DFT results

Within the Bethe-Salpeter equation for an X-ray absorption spectrum (on r2SCAN's bands), SbNOF6 in P1 is found to have an O K-edge XANES first-peak cross section (BSE) of 9.67 Mb. Within DFT (r2SCAN), BeCdSn2P4 in I-4 is found to have a modulus of elasticity in shear of 41 GPa and a Young modulus of 104 GPa. Within DFT (r2SCAN), MgTi2O4 in R3m is found to have a mean atomic volume of 10.9 Å³/atom. A (100)-oriented surface of Fe3Rh in Fm-3m was studied in DFT (r2SCAN), where its specific surface energy equals 2.64 J/m². Ni3CoO7 in P-1 was studied in DFT (r2SCAN), where its bulk modulus B0 equals 209 GPa. ZrO(O2) in P21/m was studied in r2SCAN with independent particles and G0W0's gap, where its Abbe's number equals 57.1, its polarization anisotropy of the absorption onset equals 0.14 eV, its electronic contribution to the relative permittivity at the independent-particle level equals 3.68, its maximum theoretical power conversion efficiency (PCE) of a solar absorber layer 500 nm thick equals 0.0 % and its optical absorption coefficient α at 230 nm equals 0.00 per μm. Within AMSET without the carriers' screening of phonons (r2SCAN's bands fitted to HSE06's, with spin-orbit coupling), PbSb2Te4 in R-3m (temperature: 600, bands: hse06, carriers: holes, doping: 19) is found to have a POP share of the total hole scattering rate at 600 K (pure crystal) of 86 %, a hole POP scattering rate at 600 K (undoped crystal) of 75.1 per ps and an AMSET thermopower at 600 K for 10¹⁹ cm⁻³ hole doping of 250 μV/K. A (10-11)-oriented surface of Bi2MnTiO6 in R3 was studied in DFT (r2SCAN), where its specific surface energy equals 0.85 J/m². Within HSEsol, CsCuZnTiSe4 in Pc is found to have a magnetic moment of 0.00 Bohr magnetons per atom. Within DFT (r2SCAN), ZnGaBO4 in R3 is found to have a bulk modulus B0 of 175 GPa. Within AMSET without the carriers' screening of phonons (r2SCAN's bands fitted to HSE06's, with spin-orbit coupling), ScSiTe3 in R-3 (temperature: 600, bands: hse06, carriers: electrons, doping: 19) is found to have an AMSET thermopower at n = 10¹⁹ cm⁻³ and T = 600 K of -460 μV/K, an AMSET-calculated power factor (PF) at 600 K, maximised over electron concentration of 21.0 μW/(cm K²), a maximum n-type power factor along the best axis at 600 K (AMSET) of 31.5 μW/(cm K²), a ratio of the maximum n-type power factor along the best axis to the worst-axis power factor at the same carrier concentration (AMSET, 600 K) of 632.2 and a maximum n-type thermoelectric figure of merit at 600 K for an assumed κL of 0.86. Within r2SCANh, of the electrons alone, at long wavelengths, Hf3(CN2)F10 in C2/m is found to have a RI of 1.516 and a Δn of 0.314. Within r2SCAN+U, ScCr(BO3)2 in R-3 (temperature: 300) (remark: without scattering by spins) is found to have a largest principal value of the r2SCAN+U BTE lattice thermal conductivity tensor at room temperature of 26.54 W/(m K), an average lattice thermal conductivity of the isotopically pure crystal at room temperature (BTE, r2SCAN+U) of 24.98 W/(m K), a κph,a (300 K, r2SCAN+U BTE) of 26.54 W/(m K), a lattice contribution to the thermal conductivity along b at room temperature (Peierls–Boltzmann equation, r2SCAN with a Hubbard U correction) of 26.54 W/(m K) and a phonon thermal conductivity in the c direction at room temperature from the BTE with r2SCAN+U force constants of 21.05 W/(m K). Within DFT (r2SCAN), Rb2LiAlF6 in Fm-3m is found to have a density of 4.02 g/cm^3, a formation energy with respect to competing phases of 20 meV atom⁻¹ and an atomization energy per atom of 4.63 eV per atom. Within DFT (r2SCAN), Cs2Rb4O in I41/acd is found to have a formation enthalpy of -0.46 eV per atom. Within r2SCAN+U, HoNiO3 in P2_1/c (remark: 4f moments left out) is found to have a maximum local magnetic moment of 1.48 μ_B, a net magnetization of 0.22 T and an energy by which FM order is favored over the best competing order of 27.3 meV per magnetic atom. Within DFT (r2SCAN), the (131) surface of Sc3SiTe2 in C2/m is found to have an electron work function of 3.66 eV. NiGeO3 in Pnma was studied in r2SCAN+U, where its modulus of elasticity in shear equals 74 GPa and its Young modulus equals 190 GPa. AlTi4Si2N8 in R3m was studied in DFT (PBEsol), where its bulk modulus B0 equals 125 GPa. GaVO3 in P-1 (temperature: 300) was studied in Boltzmann equation in the hybrid HSE06 (remark: without scattering by spins), where its direction-averaged lattice thermal conductivity κ_lat at room temperature from the HSE06 phonon BTE equals 26.20 W/(m K), its phonon thermal conductivity κph at room temperature in the direction of poorest heat conduction, calculated with HSE06 equals 18.35 W/(m K) and its ratio of the largest to the smallest principal lattice thermal conductivity at room temperature calculated with the HSE06 hybrid functional equals 2.2. Within DFT (r2SCAN), RaGeO3 in P2_12_12_1 is found to have a mean atomic volume of 18.1 Å³/atom. Within DFT (r2SCAN), a (015)-oriented surface of Li2Ti5Mo3O20 in Pnc2 is found to have a specific surface energy of 0.97 J/m². Within DFT (r2SCAN), Co2ZnGa in I4/mmm is found to have a mean atomic volume of 11.8 Å³/atom. Li3Ni3TaO7 in R3 was studied in r2SCAN+U, where its modulus of elasticity in shear equals 88 GPa and its Young modulus equals 220 GPa.